Calculated properties

r2SCAN gives Li3N-type sodium nitride a first-neighbor distance r(Na–N) of 2.36 Å and a dNN(Na–Na) of 2.54 Å.

r2SCAN predicts that Al3 Au4 Cu2 in C2/c has a N(EF) including spin-orbit coupling of 0.27 per eV per atom.

r2SCAN predicts that Rh2 Sr2 Zn3 in C2/m has an elastic stiffness C44 of 42.3 GPa, an elastic stiffness C55 of 19.6 GPa, an elastic stiffness C66 of 24.2 GPa, an elastic stiffness C15 of -6.6 GPa, an elastic stiffness C25 of 7.1 GPa and an elastic stiffness C35 of 15.7 GPa.

r2SCAN predicts that F1 Ge6 Sr10 in I-42m has a Sr 4d partial density of states at the Fermi level per eV per Sr atom of 0.32, a Ge 4s partial density of states at the Fermi level per eV per Ge atom of 0.004, a Ge 4p partial density of states at the Fermi level per eV per Ge atom of 0.78 and a F 2p partial density of states at the Fermi level per eV per F atom of 0.008.

r2SCAN predicts that N7 P3 Pu2 in P2₁2₁2 has a Nv at 300 K of 7e+20 cm⁻³, a VB1–VB2 splitting in the spin channel of the VBM of 0.00 eV and a ΔE to VB top of opposite spin of 2.17 eV.

r²SCAN+U predicts that Co1 O5 Pu1 Sr1 in C2/c has a mean Sr Bader volume of 18.0 Å^3, a mean Co Bader volume of 11.8 Å^3, a mean Pu Bader volume of 13.9 Å^3 and a mean O Bader volume of 15.6 Å^3.

r2SCAN gives Ni4 Rh3 in I4/mmm an average partial charge on nickel by Bader partitioning of 0.09 e and an average partial charge on rhodium by Bader partitioning of -0.12 e.

r2SCAN gives Ag1 Ba2 Mg4 Sn3 in P-4m2 an EFG Vzz (Ba) of 3.53 ×10²¹ V/m², a Ba-site field-gradient asymmetry parameter of 0.58, a magnitude of the Ba quadrupole coupling constant of 20.1 MHz, a highest-frequency Ba NQR line of 10.6 MHz, an EFG Vzz (Ag) of 8.76 ×10²¹ V/m² and an Ag-site field-gradient asymmetry parameter of 0.00.